First-principles data

At the PET-OMAD-S+D3(BJ) (machine-learned potential) level, a Ga_In (q = 0) center (next to 1 As and 3 P) in ordered In₀.₆Ga₀.₄P₀.₆As₀.₄ [Cm, No. 8] (30-atom supercell, referenced to the pure elements) shows a formation energy E_f of -0.3 eV.